{"formula": "saddle point for the gas-phase RhCl(PF₃)₂ + SiH(CH₃)₃ → RhH(PF₃)₂ + SiCl(CH₃)₃ ligand-exchange reaction", "case": "singlet path, step 2 of 2", "xc": "ωB97X-D3(BJ)", "rhodium–chlorine distance for the bond that the reaction cleaves [Å]": 2.35, "Mayer bond order of the Rh–Cl bond broken in the reaction": 0.57, "silicon–hydrogen distance for the bond that the reaction cleaves [Å]": 3.03, "Mayer bond order of the Si–H bond broken in the reaction": 0.02, "Rh–H distance (bond formed in the reaction) [Å]": 1.61, "Rh–H Mayer BO (bond made in the reaction)": 0.79}
{"formula": "pre-reaction complex of the gas-phase ligand exchange RhCl₃ + SiH(CH₃)₃ → RhHCl₂ + SiCl(CH₃)₃", "case": "singlet", "xc": "ωB97X-D3(BJ)", "rhodium–chlorine distance for the bond that the reaction cleaves [Å]": 2.29, "Mayer bond order of the Rh–Cl bond broken in the reaction": 0.90, "silicon–hydrogen distance for the bond that the reaction cleaves [Å]": 1.84, "Mayer bond order of the Si–H bond broken in the reaction": 0.27, "Rh–H distance (bond formed in the reaction) [Å]": 1.53, "Rh–H Mayer BO (bond made in the reaction)": 0.65}